Calculated properties

| Compound | Symmetry | Case | Theory | Remark | Result |
|---|---|---|---|---|---|
| TiCu3 | Pm-3m | (111) surface | r²SCAN+rVV10 | - | surface energy γ 1.6 J m⁻² |
| HfZrN | Pmn21 | (110) surface | r2SCAN | - | surface energy γ 2.6 J m⁻² |
| Sm3SbO7 | Cmcm | - | HSE06 | 4f levels left out | calculated smallest direct gap 4.82 eV; calculated electronic band gap E_g with SOC included 4.52 eV |
| RhNiPr | Imma, no. 74 | - | r2SCAN | - | crystal density 9.65 g/cm3; energy above the convex hull of competing phases 17 meV atom⁻¹; DOS at the Fermi level 0.72 per eV per atom |